Computed values

transition-state theory on r2SCAN+rVV10 predicts that one H2O molecule in amorphous SiOC (9 at.% C, no H, modeled as Si₄₂C₁₀O₆₄) (single-cell bottleneck in a ring containing 7 silicon, 2 carbon and 5 oxygen atoms, center-to-nearest-atom distance 1.54 Å in the pristine glass, closest approach 1.69 Å between H and O) (remark: not checked against measurements; the glass is a bond-switching model; for the intact gas, which may also react with the glass; uncertain by an order of magnitude or more; a real film may be far more permeable) has a log_10 of the 200 °C dilute-gas permeability through that cell, expressed in mol s⁻¹ m⁻¹ Pa⁻¹ of -24.9, a log_10 of the 400 °C dilute-gas permeability through that cell, expressed in mol s⁻¹ m⁻¹ Pa⁻¹ of -22.2 and a log_10 of the 900 °C dilute-gas permeability through that cell, expressed in mol s⁻¹ m⁻¹ Pa⁻¹ of -19.4.
DFT (r2SCAN) gives the fluorine–vacancy complex (F_O–V_Al) in theta-aluminum(III) oxide (most stable geometry for each charge state) (remark: not checked against measurements) a charge-state -1 relaxation volume, Fermi level pinned to the valence band edge of -3.6 Å^3 and a trace of the relaxation volume tensor for q = -1, EF at the CBM of -10.8 Å^3.
a collision-limit estimate on CCSD(T)//PBE0-D3(BJ) with Lindemann falloff gives the gas-phase reaction CH3N(CH3)CHO → CH3N(CH2)CHO + H (remark: not checked against measurements) a log10 of the upper limit to the rate constant in s⁻¹ at 300 °C in 100 Pa of N₂ of -18.8.
RPBE-D3//r2SCAN+rVV10 predicts that SiMe3Cl adsorbed on Ge(100)-(2×1), with one Cl on each dimer atom (adsorbed as the whole molecule, 0.78 per square nanometre) (remark: not checked against measurements) has a ΔE_ads (negative means binding) of -0.28 eV.
DFT (r2SCAN) gives the 17 O atoms (those within 4 Å of the defect) at an O vacancy holding one H (charge -1; as H on metal; the missing O was bonded to 1 In, 1 Ga and 2 Zn; nearest metals Zn at 1.6 Å, In at 2.0 Å, In at 2.2 Å, Zn at 2.3 Å and Ga at 3.0 Å) in a-InGaZnO (In:Ga:Zn = 4:2:3) (remark: not checked against measurements; a learned potential made the glass; it may ionize in a larger cell; metals trap two of the electrons, and in HSE06 such forms are almost never as stable as charge +1; without the cell's charged background, about 0.2 eV higher per unit of positive charge) a mean O 1s binding energy shift in the initial-state approximation, relative to the same atoms without the defect of -0.11 eV.
DD-r2SCAN gives the nitrogen interstitial (Nᵢ) in β-gallium sesquioxide (spin magnetic moments of 1 and 0 μB in charge states 0 and -1, respectively, metastable in charge state -1) (remark: the host also self-traps holes; such values missed their lab check) a vertical PL energy, valence band hole captured by the defect at q = -1 of 3.16 eV.
DD-r2SCAN predicts that the vacancy–vacancy complex (V_N–V_Si) in β-trisilicon tetranitride (3-coordinate N site, mean N–Si bond length 1.73 Å, spin-only moments 3 μB (charge +2) and 2 μB (charge +1)) (remark: the same atoms are lower as another defect; the spin is unsure; such values missed their lab check) has a PL band width W(0 K) for electron capture by the +2 state of 0.53 eV.
ωB97X-D3(BJ) predicts that gaseous Rh(hfac)(cod)⁺ (doublet, cation of: (1,5-cyclooctadiene)(hexafluoroacetylacetonato)rhodium) has a centre-to-ligand Rh–O distance of 2.007 Å, a shortest Rh–C bond length (central atom to ligand) of 2.197 Å, a longest centre–ligand distance r_max(Rh–C) of 2.213 Å, an oxygen–rhodium–oxygen angle of 91 deg and a O-Rh-cod angle of 134 degrees.
ωB97X-D3(BJ) predicts that gaseous BMe3(PH3) (name: trimethyl(phosphine)boron) has a centre-to-ligand B–C distance of 1.623 Å, an interatomic distance d(B-P) of 2.011 Å, a carbon–boron–carbon angle of 114 deg and a carbon–boron–phosphorus angle of 104 deg.
optB88-vdW//rev-vdW-DF2 predicts that AlHCl₂ on the (111) surface of copper (remark: the same calculation in rev-vdW-DF2 missed its lab check) has a binding energy to the surface (negative if bound) of -1.41 eV and a formation energy relative to Al(s), HCl(g) and H₂(g) of -3.32 eV.
PBEsol + non-self-consistent spin-orbit coupling on rescaled r2SCAN geometries predicts that a free-standing 0.98 nm diameter [100] nanowire of Rh in Fm-3m (21 atoms per repeat, 300 K, current along the wire) (remark: not checked against measurements; functionals differ widely on its moments) has a ballistic conductance for a Fermi level shift of -0.2 eV of 9.85 G₀, a ballistic conductance for a Fermi level shift of -0.1 eV of 9.99 G₀, a ballistic conductance for a Fermi level shift of +0.1 eV of 8.29 G₀ and a ballistic conductance for a Fermi level shift of +0.2 eV of 8.10 G₀.
hybrid DFT (HSE06) gives sulfur-site bismuth (Bi_S) in 2H-tungsten(IV) sulfide a r_min(Bi–W), charge state q = -1 of 2.78 Å and a magnitude of the Bi displacement from its lattice site for defect charge -1 of 0.41 Å.
LAK on r2SCAN geometries gives an O atom (of a hydroxyl; neighbours Ga at 1.88 Å (which has 4 O), Zn at 2.27 Å (5 O); H at 0.983 Å; 0.98 Å from the defect) at interstitial H (charge -1; as a hydroxyl; nearest metals Zn at 2.2 Å, Ga at 2.4 Å, Ga at 2.6 Å, In at 2.7 Å and Ga at 3.1 Å) in a-InGaZnO₄ (remark: such values missed their lab check; a learned potential made the glass; the structure isn't a minimum in HSE06; metals trap two of the electrons, and in HSE06 such forms are almost never as stable as charge +1; includes a lasting rearrangement of the glass) a ¹⁷O quadrupolar coupling constant C_Q of 5.62 MHz and an asymmetry ηQ of the quadrupole coupling tensor of 0.85.
DFT (r2SCAN) gives the oxygen interstitial (Oᵢ) in α-gallium mononitride (most stable geometry for each charge state) (remark: the same atoms are lower as another defect; not checked against measurements) a charge-state transition level (+/0) referenced to the VBM of 0.61 eV, a ∂(ε(+1/0) − E_VBM)/∂P of -12 meV/GPa and a d[EC − ε(+1/0)]/dP of 48 meV/GPa.
transition-state theory on rev-vdW-DF2//r2SCAN+rVV10 predicts that the reaction [C4H9S]* + Ru(EtCp)2 → EtCp* + [C4H9S]Ru(EtCp) (Ru(EtCp)2 = bis(ethylcyclopentadienyl)ruthenium) at a full inhibitor layer of butanethiol (bound by BuSH → C4H9S* + ½ H2; 5.9 per nm²), less one molecule per cell, on bare Mo(110) (1.54 nm² cell, gas at 10 Pa) (remark: not checked against measurements; a structure isn't fully relaxed; from a constrained structure, not a true saddle; with estimated vibrations) has a log10 of the first-order rate constant for reaction of the adsorbed species, in s⁻¹, at 250 °C of -35.0.
rev-vdW-DF2 predicts that the reaction NH₂* → NH* + H* on Ru/Si-terminated CsCl-type RuSi(110) (remark: this method missed its lab check) has an energy barrier for the surface reaction from the adsorbed initial state of 0.98 eV.
r2SCAN-D4//ωB97X-D3(BJ) predicts that the gas-phase dissociation TiF3 → TiF2 + F (remark: not checked against measurements) has an energy required to break the bond at T = 0 K of 6.45 eV.
r2SCAN + SOC + Boltzmann transport with a constant mean free path gives CaGaN in P4/nmm, #129 (at the r2SCAN equilibrium geometry) (remark: the same calculation in r2SCAN missed its lab check; so anisotropic that a polycrystal's value can lie far from the mean) an ordinary Hall coefficient R0 at 295 K in a weak field parallel to a (negative for electron-like carriers) of -8.67 ×10⁻¹⁰ m³/C, an ordinary weak-field Hall coefficient at 295 K with the field along the c axis (negative for electron-like carriers) of -1.38 ×10⁻¹⁰ m³/C and an orientation-averaged normal Hall coefficient at 295 K (low field, negative for n-type conduction) of -6.24 ×10⁻¹⁰ m³/C.
r2SCAN-D4//ωB97X-D3(BJ) gives the gas-phase dissociative ionization e⁻ + SnMe(OH) → SnMe⁺ + OH + 2 e⁻ (remark: not checked against measurements) a thermochemical threshold Eth(0 K) of 10.75 eV.
r2SCAN+rVV10 gives a neutral Sn atom on Si's site in −3.0% biaxially strained Si(001)-2×1 with H termination (2.22 nm² supercell) a Hirshfeld charge of the Sn atom (in the sixth atomic layer) of 0.09 e and a Hirshfeld charge of the Sn atom (in the ninth atomic layer) of 0.08 e.
PBE0-D3(BJ)/SMD//B3LYP-D4 with 12 explicit outer waters predicts that the reaction [Hf(OH)₆]²⁻ + C₂H₅NO₂ ⇌ [Hf(C₂H₄NO₂)(OH)₅]²⁻ + H₂O in aqueous solution (ligand, in any protonation state: glycinate) (remark: not checked against measurements, and ωB97M-V/SMD's mean absolute error on binding constants is 1.8 log units; a structure keeps a stray imaginary mode) has a logarithm of the equilibrium constant (log_10 K) at 25 °C of 3.3.
ωB97M-V//ωB97X-D3(BJ) predicts that the gas-phase dissociation RuMeF⁺ → RuF + CH3⁺ (remark: not checked against measurements; unsure, as CCSD(T) disagrees) has a ΔE_diss(0 K) of 3.66 eV.
B2GP-PLYP-D3(BJ)//ωB97X-D3(BJ) gives the electron-induced dipolar dissociation of gaseous AlCl(AsH₃) into Cl⁻ and Al(AsH₃)⁺ (remark: not checked against measurements) a thermochemical threshold Eth(0 K) of 6.85 eV.
DFT (LDA) gives Ruddlesden-Popper Ca4Sn3O10 (stress-free, space group P21/c, the ideal Ruddlesden-Popper cell's axes a ≤ b, single domain at 0 K and fixed strain) (remark: not checked against measurements; the Ruddlesden-Popper cell can't hold tilts that may lower it) an effective k value along c over ±1 MV/cm of 15.7, an induced polarisation along the c axis at 1 MV/cm of 1.30 μC/cm² and an energy stored per unit volume in a 1 MV/cm field parallel to c of 0.65 J/cm³.